Computed values

Q: What does transition-state theory on RPBE//r2SCAN+rVV10 give for the reaction Zn-O-H* + Sn(NMe2)4 → Zn-O-Sn(NMe2)3* + HNMe2 (next cycle's ligand exchange; following O-H* + ZnMe2 → O-ZnMe* + CH4 and then O-ZnMe* + H2O → O-Zn(OH)* + CH4; the grafted Zn is bonded to one O and one OH of the surface) on α-cristobalite SiO2(101) with a single-silanol density of 4.9 nm⁻² (in-plane supercell area of 1.63 nm²) (remark: r2SCAN+rVV10 missed its lab check on barriers; the barrier may be largely the molecule's release from another site)?
A: The lg(k/s⁻¹) for passage over the barrier from the adsorbed state at 100 °C is 11.6, the lg(k/s⁻¹) for passage over the barrier from the adsorbed state at 200 °C is 11.8, the lg(k/s⁻¹) for passage over the barrier from the adsorbed state at 300 °C is 11.9 and the lg(k/s⁻¹) for passage over the barrier from the adsorbed state at 400 °C is 12.0.